First-principles data

InGaZnO$_{4}$ in the amorphous state, O atom (bonded to 2 In and 1 Ga at 1.89 to 2.10 Å), defect-free, melt-quenched sample 3 by DFT (r2SCAN) (remark: such values missed their lab check; a learned potential made the glass) => NQCC C_Q for ¹⁷O 5.74 MHz, asymmetry η$_{Q}$ of the quadrupole coupling tensor 0.43
SiO$_{2}$(101) surface (α-cristobalite) bearing 4.9 OH/nm² as single silanols, reaction O-WF5* + H2O2 → O-WF4(OOH)* + HF (co-reactant's ligand exchange; following O-H* + WF6 → O-WF5* + HF; the grafted W is bonded to one O of the surface), A = 1.63 nm² per surface cell by r²SCAN+rVV10 (remark: not checked against measurements) => E$_{ads}$ of the unreacted molecule (negative = bound) -0.76 eV, energy of the separated products relative to the separated reactants 0.30 eV, energy of reaction from isolated reactants to isolated products, at the best site identified -0.08 eV, E$_{rxn}$ with the gaseous product still adsorbed, relative to the separated reactants 0.03 eV, energy of desorption of the gaseous product 0.27 eV